DFT results

Compound  Case  Theory  Remark  ⁶⁷Zn NMR quadrupolar coupling parameter C_Q [MHz]  Electric field gradient asymmetry parameter
amorphous InGaZnO4 (cooled at 3 K/ps)  Zn atom (bonded to 4 O and 1 H; to 4 O without the defect; 2.18 Å from the defect) at an O vacancy holding one H (charge -1; as H on metal; the missing O was bonded to 1 In, 1 Ga and 2 Zn; nearest metals Ga at 1.2 Å, Ga at 1.7 Å, Ga at 2.8 Å, Zn at 3.0 Å and In at 3.3 Å)  r2SCAN  such values missed their lab check; a learned potential made the glass; it may ionize in a larger cell; metals trap two of the electrons, and in HSE06 such forms are almost never as stable as charge +1  -35.8  0.10